Calculated properties

With r2SCAN, we obtain for La2ZnAl3 (space group P63/mmc) a cell volume per atom of 22 Å3/atom.

Calculations on YKGe2Br8 (space group P-1) with r2SCAN+rVV10 shifted to the HSE06 gap yield a refractive index extrapolated to infinite wavelength of 2.01, an optical permittivity ε_opt of 4.04, a refractive index at 589 nm of 2.10, a birefringence Δn at long wavelengths of 0.123, an optical anisotropy Δn (589 nm) of 0.164 and an Abbe no. of 15.